First-principles data

Q: What does r2SCAN give for the (510) surface of InGa4Sb5 (Cmc21)?
A: The VBM depth below vacuum is 4.69 eV.